According to SCAN, hexagonal GeMoRu (P-6m2, No. 187) has a heat of formation of -0.2 eV per atom. At the MS2 level, Zr3Pt (Pm-3n) shows a heat of formation of -0.6 eV per atom. According to r2SCAN meta-GGA, rhombohedral F6MnRh (R-3, No. 148) (remark: not the ground state) has a heat of formation of -2.3 eV per atom. At the HSE06 hybrid DFT level, monoclinic Mg4SSe3 (Cm, No. 8) shows a heat of formation of -1.5 eV per atom.